First-principles data

calcium copper phosphide (CaCu4P3) (space group P4/mmm), (100) facet, top layer CaCu2P, then Cu2P2 and, on the other side, top layer Cu2P2, then CaCu2P
functional: r2SCAN meta-GGA
mean surface energy: 1.05 J/m²
mean tensile surface stress averaged over directions: 1.0 N/m

strontium chromium nitride (Sr2CrN3) (space group P-1), Si_{N} defect, Wyckoff 2i, x = 0.31, y = 0.92, z = 0.49, growth conditions giving the defect its lowest formation energy
functional: r2SCAN with HSE06 band edges
formation energy with Fermi level in mid gap: 3.31 eV

Ca3Cu2Zn2As4 (space group P-3m1), (10-11) surface, ending in Ca (out of CaAs) over Cu, As (out of CaAs) and As, from the bulk band edges
functional: r2SCAN meta-GGA
ionization potential: 2.4 eV

Sr2Fe3O3Se2 (space group Pbam), (110) facet, top layer a half-occupied layer of Fe, then Se, from the bulk band edges
functional: r2SCAN meta-GGA
ionization potential: 4.2 eV

Ca2Au2Pb intermetallic (space group P4/mbm), (110) facet, top layer Ca, then Au
functional: r2SCAN meta-GGA
work function: 3.1 eV

NbVO5 (space group Pnma), (101) surface, ending in half a plane of O over Nb
functional: r2SCAN meta-GGA
surface energy: 0.8 J/m2

grossite (calcium dialuminate), (20-1) facet, top layer Al, then 2 O
functional: r2SCAN meta-GGA
outer atoms move out from slab middle (Al): -0.39 Å

L12 TiCo3 (space group Pm-3m), (111) facet, top layer TiCo3, then TiCo3
functional: r2SCAN meta-GGA
surface energy: 2.4 J/m2

Sc3Ni4Ge4 (space group Immm), (100) surface, ending in Sc3Ni4Ge4 over Sc3Ni4Ge4
functional: r2SCAN meta-GGA
surface energy: 1.9 J/m2

SmSF (space group P4/nmm), (100) facet, top layer SmSF, then SmSF, from the bulk band edges
functional: HSE06 hybrid DFT
remark: 4f levels left out
ionization potential: 6.1 eV

iridarsenite (iridium diarsenide), (100) facet, top layer As, then Ir
functional: r2SCAN meta-GGA
empty surface states below conduction bottom: 0.56 eV
tensile surface stress averaged over directions: 0.6 N/m

alpha-zirconium (space group P63/mmc), dilute Ru impurity
functional: r2SCAN meta-GGA
remark: it replaces Zr
heat of solution from its element: 0.57 eV
heat of solution at saturation: 2.01 eV
change of volume: -14.5 Å³ per solute atom
strongest binding with a neighbouring vacancy: 0.66 eV

BaSi2O4(OH)2·2H2O (space group P21/c), (100) facet, top layer H (out of OH), then a half-occupied layer of O2H2, H, O (out of OH) and O, from the bulk band edges
functional: r2SCAN meta-GGA
ionization potential: 6.4 eV

BeZnSi2As4 (space group I-4), V_{Si} defect, Wyckoff site 2b, x = 0, y = 0, z = 0.5
functional: HSE06 hybrid DFT
remark: further charges may be stable
transition level above valence band (+2/+1): 0.16 eV
transition level below conduction band (+2/+1): 1.60 eV
transition level above valence band (+1/0): 0.30 eV
transition level below conduction band (+1/0): 1.46 eV
transition level above valence band (0/-3): 1.46 eV
transition level below conduction band (0/-3): 0.31 eV

Ruddlesden-Popper dicalcium manganate (space group I41/acd), (110) facet, top layer O, then Ca4Mn2O6
functional: r2SCAN+U
surface energy: 1.3 J/m2

Ba3Sr3As2P4 (space group P-62m), (11-20) facet, top layer a half-occupied layer of Sr, then 2 Ba, from the bulk band edges
functional: r2SCAN+rVV10
ionization potential: 2.7 eV